First-principles data

With vdW-DF-cx, we obtain for orthorhombic K₂PdTe₂ (100) (space group No. 71) (8.0 Å film) (remark: doubtful: it includes the strain energy of another functional's geometry) a surface energy of 0.7 J/m2.

With r2SCAN+rVV10, we obtain for tetragonal Ni₃Fe (100) (space group No. 129) (3.7 Å film) (remark: doubtful: it includes the strain energy of another functional's geometry) a surface energy of 2.8 J/m2.

With DFT-HSE06, we obtain for a neutral gallium vacancy (site 2 of 3) in orthorhombic Co₆Ga₅Al (space group No. 65) (36-atom cell, from the pure elements) (remark: doubtful: it includes the strain energy of another functional's geometry) a defect formation energy of 1.5 eV.

With DFT-r2SCAN, we obtain for neutral interstitial hydrogen in tetragonal Mg₄RhCu₃ (space group No. 123) (32-atom cell) a largest shift of a host atom of 0.171 Å.

Calculations on tetragonal K₂PtH₄ (100) (space group No. 136) (13.9 Å film) with DFT-HSE06 yield a theoretical band gap of 4.1 eV.

With DFT-PBEsol, we obtain for a neutral ruthenium vacancy (site 1 of 4) in tetragonal Ta₂WRu₉ (space group No. 123) (48-atom cell, from the pure elements) a defect formation energy of 2.6 eV.

With MACE-MPA-0 (machine-learned potential), we obtain for tetragonal PtAu₈ (space group No. 139) a bulk modulus of 146 GPa.

Calculations on tetragonal NbPt₃ (space group No. 139) with AM05 yield a density of states within about 0.4 eV of the Fermi level of 0.546 states/eV per atom.

Calculations on a two-dimensional crystal of rhombohedral SbAt₃ (space group No. 148) (3 layers) with HSE03 yield a mean electron mass of 0.22 m_e.

Calculations on the (100) surface of BaNb2O6 (space group Pbam) (6.1 Å film) with DFT-HSE06 yield an ionization energy of 6.6 eV.

Calculations on a neutral germanium-on-iodine antisite defect (next to 1 Ge and 2 Sr) in a sheet of SrGe₂I₆ (27-atom cell) with DFT (LDA) yield a net spin moment of the cell of 3 μB and a largest spin moment on one atom of 0.811 μB.

With SG4, we obtain for a neutral W-on-Ti antisite in TiTa2W5 (space group I4/mmm) (32-atom cell, from the pure elements) (remark: doubtful: it includes the strain energy of another functional's geometry) a defect formation energy of -0.4 eV.

With DFT (LDA), we obtain for a neutral bismuth vacancy (site 3 of 3) in triclinic Sr₄Sn₂Bi₅ (space group No. 2) (33-atom cell) a density of states within about 0.4 eV of the Fermi level of 0.444 states/eV per atom.

With DFT-PBEsol, we obtain for rhombohedral Mg₂Hf₂Pt₃ (space group No. 166) an energy of formation of -0.9 eV/atom.

Calculations on Cd substituting for Ag (site 1 of 3) in CsAg3F6 (space group P1) (1 in 9) with DFT-r2SCAN (remark: doubtful: the cells may be in different spin or electronic states, so their differences needn't come from the stated change) yield a change in volume per atom of 1.183 %.

With LAK, we obtain for a neutral palladium-on-magnesium antisite defect in cubic MgPd₂Ga (space group No. 225) (32-atom cell, from the pure elements) (remark: doubtful: it includes the strain energy of another functional's geometry) a defect formation energy of 0.7 eV.

Calculations on RhPtGe (space group F-43m) with DFT-r2SCAN yield a lattice constant a of 5.753 Å.

With WC, we obtain for the (100) surface of MgCd2Hg2Se5 (space group I-4m2) (8.6 Å film) a surface energy of 0.3 J/m2.

With DFT-HSE06, we obtain for monoclinic ordered ZnSe₀.₅Te₀.₅ (010) (space group No. 8) (6.2 Å film) an electron affinity of 3.3 eV.

With DFT-PBEsol, we obtain for tetragonal Mg₄LaIr₂ (100) (space group No. 136) (8.4 Å film) a surface energy of 1.3 J/m2.

With r2SCAN+D3(BJ)-ATM, we obtain for triclinic ordered Cd₀.₁₂₅Zn₀.₈₇₅S₀.₇₅Se₀.₂₅ (space group No. 1) a theoretical widest gap near the Fermi level of 2.146 eV and a theoretical gap between filled and empty levels of 2.146 eV.

With DFT (LDA), we obtain for tetragonal Fe₈Si (101) (space group No. 139) (9.3 Å film) a density of states within about 0.2 eV of the Fermi level of 1.469 states/eV per atom, a spin polarisation near the Fermi level of -12.65 % and a largest spin moment on one atom of 2.507 μB.

Calculations on trigonal CsSnSbBr₆ (space group No. 149) with DFT-PBEsol yield a volume of 42 Å³/atom.

Calculations on Cd3Hg9S10Se2 (space group Pm) with DFT-r2SCAN yield a density of 6.820 g/cm³, a mean distance to the nearest neighbour of 2.568 Å, a lattice constant a of 7.298 Å, a lattice constant b of 4.224 Å, a lattice constant c of 20.85 Å and a β of the conventional cell of 96.69 °.

With DFT-HSE06, we obtain for orthorhombic Ca₃Zn₄ (space group No. 71) (remark: doubtful: it includes the strain energy of another functional's geometry) an energy of formation of -0.2 eV/atom.

With optB86b-vdW, we obtain for silver substituting for magnesium in tetragonal MgWPt₂ (space group No. 123) (1 in 8) (remark: doubtful: it includes the strain energy of another functional's geometry) a substitution energy of 0.8 eV.

With HSE12s, we obtain for Sb substituting for Ta in L12 TaCo3 (space group Pm-3m) (12.5% Sb) a density of states within about 0.4 eV of the Fermi level of 0.347 states/eV per atom.

With DFT-r2SCAN, we obtain for monoclinic CaMgSn₂P₄O₁₆ (space group No. 12) a median energy of the optical transitions of 12.46 eV and an energy of mixing from CaSnP2O8 and MgSnP2O8 in the C2/m structure of 22.02 meV/atom.

Calculations on Ga3Al2N2P3 (space group Cm) with DFT-r2SCAN yield a volume of 16 Å³/atom.

Calculations on tetragonal Sr₂Pd₄P₃ (100) (space group No. 119) (6.3 Å film) with DFT-PBEsol yield a work function of 3.9 eV.

Calculations on a neutral copper vacancy (next to 10 Cu and 2 Rh) in cubic RhCu₇ (space group No. 225) (32-atom cell) with DFT (LDA) yield a density of states within about 0.4 eV of the Fermi level of 0.505 states/eV per atom.

Calculations on orthorhombic Zr₃ZnN (110) (space group No. 63) (12.7 Å film) with DFT-r2SCAN yield a work function of 3.2 eV.